We ran r2SCAN on tetragonal Ta₂NbGa [P4/mmm] and found that its bulk modulus B is 187 GPa.
We ran r2SCAN on triclinic Ag₆BiF₁₂ [P1̄] and found that its bulk modulus B is 52 GPa.
When triclinic Fe(C₃H₆O)₂(SCN)₂ [P1̄] is calculated with r²SCAN+rVV10, the bulk modulus B is 14 GPa.
We ran r2SCAN on WMo3Cr4 [Pmmm] and found that its bulk modulus B is 242 GPa.
We ran r2SCAN on thortveitite-type indium pyrosilicate and found that its bulk modulus B is 171 GPa.
When ZrNbFe [Amm2] is calculated with r2SCAN, the bulk modulus B is 131 GPa.
We ran r²SCAN+rVV10 on C32H28N4NiO8 [P-1] and found that its bulk modulus B is 17 GPa.
When triclinic SrZr(PO₄)₂ [P1̄] is calculated with r2SCAN, the bulk modulus B is 71 GPa.
When orthorhombic SrBi₃CuS₆ [Pmc2₁] is calculated with r2SCAN, the bulk modulus B is 41 GPa.
We ran r2SCAN on tetragonal Zr₃Ni₄Bi₄ [I4̄2m] and found that its bulk modulus B is 104 GPa.
When tetragonal Ti₂FeIr₂CuIn₂ [P4̄m2] is calculated with r2SCAN, the bulk modulus B is 175 GPa.
We ran r2SCAN on orthorhombic K₂Be₃SiAs₄ [C222] and found that its bulk modulus B is 41 GPa.
When orthorhombic Au₃InSn [Pmmn] is calculated with r2SCAN, the bulk modulus B is 86 GPa.
When tetragonal CuGa₂Te₄ [P4̄2m] is calculated with r²SCAN+rVV10, the bulk modulus B is 41 GPa.
When triclinic Cu₂Fe₃Nb(PO₄)₆ [P1] is calculated with r²SCAN+U, the bulk modulus B is 122 GPa.
We ran r2SCAN on monoclinic Ti₂Pd₄In₃ [C2/m] and found that its bulk modulus B is 123 GPa.
We ran r²SCAN+rVV10 on CaMg5(CO3)(PO4)3(OH) [P-1] and found that its bulk modulus B is 96 GPa.
We ran r2SCAN on rhombohedral copper metagermanate (CuGeO₃) [R3̄] and found that its bulk modulus B is 74 GPa. Measurements on CuGeO3 (Pmma) find a bulk modulus of 40 GPa.
We ran r2SCAN on orthorhombic Ga₂GeO₄ [Ama2] and found that its bulk modulus B is 52 GPa.
We ran r2SCAN on hexagonal Ba₂(NO₃)(OH)₃ [P6̄2m] and found that its bulk modulus B is 49 GPa.
We ran r²SCAN+rVV10 on cubic Ho₄Sb₃ [I4̄3d] and found that its bulk modulus B is 76 GPa.
When Ba2Ag3Ga5 [P-4m2] is calculated with r2SCAN, the bulk modulus B is 55 GPa.
We ran r²SCAN+rVV10 on orthorhombic Ba₃AgIn [Cmcm] and found that its bulk modulus B is 17 GPa.
When orthorhombic HfCuGaAl [Pmmm] is calculated with r2SCAN, the bulk modulus B is 127 GPa.
When rhombohedral Ca₂MgPd₃ [R3̄m] is calculated with r2SCAN, the bulk modulus B is 78 GPa.
We ran r²SCAN+rVV10 on monoclinic Sr₂GaSiP [P2₁/m] and found that its bulk modulus B is 41 GPa.
We ran r²SCAN+rVV10 on Ruddlesden-Popper Ba₄Zr₃S₁₀ [I4/mmm] and found that its bulk modulus B is 70 GPa.
When tetragonal Ti₃Fe₄Al [P4/mmm] is calculated with r2SCAN, the bulk modulus B is 204 GPa.
When hexagonal TiCoGe [P6̄2m] is calculated with r2SCAN, the bulk modulus B is 168 GPa.
When rhombohedral Rh₃IrB₃ [R3̄] is calculated with r2SCAN, the bulk modulus B is 245 GPa.
We ran r2SCAN on orthorhombic MgIr₂B₂ [Fddd] and found that its bulk modulus B is 187 GPa.
When hexagonal Y₄GaN₃ [P6₃/mmc] is calculated with r2SCAN, the bulk modulus B is 123 GPa.